Calculated properties

Q: What does DFT-r2SCAN give for Ba₂Ru₃O₁₀ (C2/m, monoclinic)?
A: The linear pressure coefficient of Eg is -26.9 meV/GPa, the calculated band gap volume deformation potential is 1.36 eV, the calculated logarithmic volume derivative of the minimum direct bandgap is 1.21 eV, the logarithmic derivative of the magnetic moment with respect to volume is 2.21 and the incompressibility K is 50.4 GPa.

Q: What does DFT-r2SCAN give for RbLiSeO₄ (P6₃, hexagonal)?
A: The linear pressure coefficient of Eg is 69.4 meV/GPa, the calculated band gap volume deformation potential is -2.35 eV, the calculated logarithmic volume derivative of the minimum direct bandgap is -2.55 eV and the incompressibility K is 33.8 GPa.

Task: estimate the DFT-r2SCAN result for ReSi₂O₃(PO₄)₃ (P1̄, triclinic).
Answer: linear pressure coefficient of Eg 53.3 meV/GPa, calculated band gap volume deformation potential -1.87 eV, calculated logarithmic volume derivative of the minimum direct bandgap -1.82 eV and incompressibility K 35.0 GPa

Q: What does r2SCAN+rVV10 give for BaCu₂SnSe₃S (P1, triclinic)?
A: The linear pressure coefficient of Eg is 66.7 meV/GPa, the calculated band gap volume deformation potential is -2.35 eV, the calculated logarithmic volume derivative of the minimum direct bandgap is -2.35 eV and the incompressibility K is 35.3 GPa.

Task: estimate the DFT-r2SCAN result for RbNa₂Cu₃As₂ (R3̄m, rhombohedral).
Answer: linear pressure coefficient of Eg -70.6 meV/GPa, calculated band gap volume deformation potential 1.94 eV, calculated logarithmic volume derivative of the minimum direct bandgap 1.94 eV and incompressibility K 27.4 GPa

Q: What does DFT-r2SCAN give for BaNbF6 (R-3m)?
A: The linear pressure coefficient of Eg is -1.8 meV/GPa, the calculated band gap volume deformation potential is 0.10 eV, the calculated logarithmic volume derivative of the minimum direct bandgap is -0.07 eV, the logarithmic derivative of the magnetic moment with respect to volume is 0.02 and the incompressibility K is 56.3 GPa.

Q: What does DFT-r2SCAN give for BaSrBiInO6 (P42/nnm)?
A: The linear pressure coefficient of Eg is 49.5 meV/GPa, the calculated band gap volume deformation potential is -6.55 eV, the calculated logarithmic volume derivative of the minimum direct bandgap is -6.55 eV and the incompressibility K is 132 GPa.

Task: estimate the r2SCAN+rVV10 result for SrTeSe₂ (Pmn2₁, orthorhombic).
Answer: linear pressure coefficient of Eg -81.8 meV/GPa, calculated band gap volume deformation potential 2.26 eV, calculated logarithmic volume derivative of the minimum direct bandgap 0.91 eV and incompressibility K 27.6 GPa